Computed values

Compound; Space group; Case; Theory; Remark; Result
Zn/Hf co-substituted wurtzite AlN with cation-site fractions of 8.33% Zn and 8.33% Hf; -; (0001) film at +3% biaxial strain, one quasi-random Al40Zn4Hf4N48 cell, single domain; DFT-LDA; not checked against measurements; "stiffness matrix element C11 314 GPa; stiffness matrix element C12 114 GPa; stiffness matrix element C13 119 GPa; stiffness matrix element C33 221 GPa; stiffness matrix element C44 115 GPa"
wurtzite-structure Al0.75Sc0.25N with 8.33% of its cation sites occupied by Ga; -; (0001) film at +2% biaxial strain, one quasi-random Al32Sc12Ga4N48 cell, single domain; DFT (PBEsol); not checked against measurements; "piezoelectric coefficient e33 2.91 C m⁻²; piezoelectric coefficient e31 -0.66 C m⁻²; piezoelectric coefficient e15 -0.16 C m⁻²; effective piezoelectric stress coefficient e31,f of a clamped film -2.62 C m⁻²"
bare Cu(111) slab; -; "reaction Ru(EtCp)2 → C14H17Ru* + H* (by C-H scission; Ru(EtCp)2 = bis(ethylcyclopentadienyl)ruthenium) at a full inhibitor layer of butylamine (bound by BuNH2 → C4H10N* + ½ H2; 6.1 per nm²), less one molecule per cell,, 1.48 nm² cell, gas at 10 Pa"; transition-state theory on rev-vdW-DF2//r2SCAN+rVV10; "not checked against measurements; an unconfirmed saddle; assumes that the H is carried off; with estimated vibrations"; "log10(net TOF / s⁻¹) at 150 °C, without competing reactions -20.3; log10(net TOF / s⁻¹) at 250 °C, without competing reactions -16.6; log10(net TOF / s⁻¹) at 350 °C, without competing reactions -14.0"
cubic Li-Pd-Al compound Li2PdAl; F-43m, No. 216; -; r2SCAN meta-GGA; not checked against measurements; Al p contribution to the projected density of states at the Fermi level 57 %
AlN(10-10) with one NH2 on each surface Al atom and one H on each surface N atom; -; "surface N atom (bonded to 3 Al, and to Al of the adsorbate; 1.7 Å below the adsorbate-free surface's top heavy atom) beside the adsorbed product of the step N-H* + AlEt3 → N-AlEt2* + C2H6, coverage 1.08 per nm²"; HSE06 ΔSCF on r2SCAN+rVV10 geometries; "its lab check passed, but had no case like this; the product may have lower forms"; "BE(N 1s) relative to E_vac of the surface prior to adsorption (single-line experimental calibration) 400.95 eV; XPS chemical shift of N 1s from the substrate component 0.01 eV"
bare W(110) slab; -; "reaction Ru(tmm)(CO)3 → C7H5O3Ru* + H* (by C-H scission; Ru(tmm)(CO)3 = tricarbonyl(trimethylenemethane)ruthenium) at a full inhibitor layer of ethanol (bound by EtOH → C2H5O* + ½ H2; 6.7 per nm²), 1.48 nm² cell, gas at 10 Pa"; transition-state theory on rev-vdW-DF2//r2SCAN+rVV10; "not checked against measurements; from a constrained structure, not a true saddle; the inhibitors move aside, over an unknown barrier; the top may be a constrained point on the way into the layer; with estimated vibrations"; "activation energy of the reaction from the adsorbed state, from the local Arrhenius slope at 250 °C 3.68 eV; log k (base 10, k in s⁻¹) for the surface reaction from the adsorbed state at 250 °C -25.6; decadic logarithm of the reverse reaction rate constant, k in s⁻¹, at 250 °C -4.9; log10 of the reactive sticking coefficient at 250 °C -41.0"
the aqueous cleavage of the Si-N bond of Si(NH2)3-N(CH3)SiH3 (a cluster model of SiCN) by OH⁻; -; 3 further explicit waters, etchant at 1 mol/L, an alternative to the lowest path found, associative path; ωB97M-V/SMD//B3LYP-D4; "this method missed its lab check; ωB97M-V's Si-N barriers are far below those from measured etch rates"; activation free energy at 25 °C (largest rise from the reactants or any earlier minimum) 64.4 kJ mol⁻¹
gas-phase reaction [InH3]2 → 2 InH3; -; -; a collision-limit estimate on ωB97M(2)//PBE0-D3(BJ); not checked against measurements; "log10 k_∞ (s⁻¹), upper bound, 200 °C 5.7; log10 k_∞ (s⁻¹), upper bound, 300 °C 7.6; log10 k_∞ (s⁻¹), upper bound, 400 °C 8.8"
intermediate of the gas-phase ligand exchange Sc(N(CH3)2)3 + AlH3 → ScH(N(CH3)2)2 + AlH2(N(CH3)2); -; singlet, with both the old and the new bonds; PW6B95-D3(BJ)//ωB97X-D3(BJ); not checked against measurements; ΔH(298 K) relative to separated reactants -218.2 kJ mol⁻¹
rock-salt ScAs; -; r2SCAN structure; HSE06 + Boltzmann transport with a constant mean free path; not checked against measurements; "three-axis-averaged transverse orbital Δρ/ρ(0) at Bℓ = 100 T nm (ℓ the mean free path) 1.5 %; three-axis-averaged transverse orbital Δρ/ρ(0) at Bℓ = 1000 T nm (ℓ the mean free path) 85 %; longitudinal orbital MR (three-axis average, field × mean free path = 100 T nm) 0.10 %; longitudinal orbital MR (three-axis average, field × mean free path = 1000 T nm) 1.5 %"
gas-phase reaction NiCl2 + NH3 → NiCl(NH2) + HCl; -; -; CCSD(T)//PBE0-D3(BJ); "not checked against measurements; the saddle lies below the separated products; the program warned about an electronic state; a large T1 diagnostic; the barrier from the reactants' complex may be much higher"; enthalpy of activation at 298 K (one step, relative to separated reactants) 51.5 kJ mol⁻¹
SiClCH3 adsorbed on Si-terminated TiSi(210) (axes b < c < a); -; -; RPBE//rev-vdW-DF2; the same calculation in rev-vdW-DF2 missed its lab check; E_form using CH4, SiH4, HCl and H2 gases as references -0.55 eV